r2SCAN+rVV10 gives a hexagonal Re(0001)/cubic Li₂Se(111) junction a shortest distance across the interface of 2.59 Å and an interface dipole (ID) of 2.77 eV.